{"formula": "Ga1 N1", "case": "(Li_i + Li_Ga) complex, charge -1, atom: Li with 5 N at 1.90 to 2.38 Å, 1 Li at 1.92 Å and 4 Ga at 2.32 to 2.54 Å, part of the defect", "xc": "HSE06 ΔSCF on r2SCAN geometries", "remark": "such values missed their lab check, which had only other elements", "Li 1s BE shift referenced to the lithium-on-gallium defect with charge -2 [eV]": 2.68}
{"formula": "α-aluminum(III) oxide", "sg": "R-3c", "case": "Bi on the Al site, charge -1, spin 1/2, about C3 symmetry, nucleus: Bi with 3 O at 2.14 Å, part of the defect and with the most spin", "xc": "HSE", "N↑ − N↓ in the atom's Voronoi cell [electrons]": 0.490, "site-projected net spin of s character (PAW sphere) [electrons]": 0.007, "site-projected net spin of p character (PAW sphere) [electrons]": 0.452, "integrated d spin density inside the atomic PAW sphere [electrons]": 0.008}
{"formula": "H-terminated 4H-SiC(0001) (one H per top Si) with 1.0 H per nm² replaced by Br", "case": "reaction H(surface) + HBr(g) → Br(surface) + H2(g), 0.98 nm² cell", "xc": "RPBE//r2SCAN+rVV10", "remark": "r2SCAN+rVV10 missed its lab check on metals; on the hexagonally stacked one of this polytype's two terraces", "mean ΔE_rxn from zero up to this coverage [eV]": -0.56}
{"formula": "α-quartz SiO2", "case": "(Cu_i + Ge_Si) complex, charge 0, spin 1/2, about C1 symmetry, nucleus: Ge with 4 O at 1.76 to 2.09 Å and 1 Cu at 2.33 Å, part of the defect, 2.33 Å from the atom with the most spin", "xc": "r2SCAN on HSE06 geometries", "remark": "this charge is never the stable one", "C_Q(⁷³Ge) [MHz]": 41.2, "N↑ − N↓ in the atom's Voronoi cell [electrons]": 0.240}